First-principles data

tetragonal InGa₆P₇ (space group I4̄m2) by evGW@r2SCAN => theoretical band gap 1.97 eV
tetragonal LaPd₄In₂ (space group I4/mmm) by r2SCAN+SOC => formation energy -0.76 eV/atom
rhombohedral SnCd₂Zn₂Te₅ (space group R3m) by evGW0@r2SCAN => theoretical band gap 1.12 eV
In2SbP (space group P-4m2) by PET-MAD-S 1.6+D3(BJ) (machine-learned potential) => bulk modulus 54 GPa